First-principles data

CdMg3Te4 (space group P-43m, No. 215), calcium atom occupying a magnesium lattice site, chemically ordered alloy / r2SCAN+rVV10 with HSE06 band edges / only stable charge state q 0.00 e
paraguanajuatite (Bi2Se3), gadolinium atom occupying a bismuth lattice site / HSE06 (remark: this method missed its lab check) / only stable charge state q 0.00 e
AlGaSb2 (space group P-4m2, No. 115), arsenic atom occupying an antimony lattice site, chemically ordered alloy / DD-RSH-CAM / only stable charge state q 0.00 e
AlInP2 (space group P-4m2, No. 115), arsenic atom occupying a phosphorus lattice site / HSE06 / only stable charge state q 0.00 e